First-principles data

Calculations on rhombohedral CsMg2Cd2P3 in R-3m with HSE06 yield a cell volume per atom of 25.6 Å^3/atom.
Calculations on rhombohedral Mg4ZnS4Se in R3m with r2SCAN+rVV10 yield a hole effective mass (harmonic mean over directions) of 0.472 m0.
With GAM, we obtain for rhombohedral Na4HgP2 in R-3m a ΔHf of -0.13 eV/atom.
With PBEsol, we obtain for BaB2SnO6 in R-3 (-1.5% biaxial strain in the (0001) plane) a minimum optical phonon frequency ω_min at the Γ point (imaginary modes negative) of 87.66 cm-1, a mean clamped-ion dielectric constant of 3.294, an orientationally averaged refractive index in the long-wavelength limit of 1.815 and an extraordinary minus ordinary refractive index of -0.102.
Calculations on ZnIn2PbCl6 in R3 with PET-MAD-S 1.6 (machine-learned potential) (remark: without LO-TO splitting) yield a highest optical phonon frequency at Γ of 278 cm-1.
Calculations on tetragonal Ba3InO4F in I4/mcm with PBEsol (remark: doubtful) yield a hole effective mass (harmonic mean over directions) of 2.278 m0.
Calculations on AlB3P2As2 in P3m1 (+1% biaxial strain in the (0001) plane) with r2SCAN yield a calculated band-gap energy of 0.00 eV.
Calculations on monoclinic Cu2ZnIn2Se5 in Cm with HSE06 yield a ΔHf of -0.64 eV/atom.
Calculations on rhombohedral Hf2Zr3Rh in R-3m with LDA (remark: doubtful: it includes the strain energy of another functional's geometry) yield a ΔHf of -0.19 eV/atom.
Calculations on Ca2SnF8 in C2/m with PBEsol (remark: without LO-TO splitting) yield a highest optical phonon frequency at Γ of 604 cm-1.
With LDA, we obtain for trigonal B6P2AsSb3 in P3m1 (-2.4% isotropic strain within the (10-10) plane) a cell volume per atom of 14.2 Å^3/atom.
With PET-OMat-S+D3(BJ) (machine-learned potential), we obtain for trigonal AlPSiS in P3m1 a VRH shear modulus G of 28.52 GPa, an isotropic Young's modulus in the Voigt–Reuss–Hill (VRH) scheme of 69.74 GPa, an elastic constant C11 of 139.8 GPa, an elastic constant C12 of 32.07 GPa, an elastic constant C13 of 12.07 GPa and an elastic constant C33 of 45.66 GPa.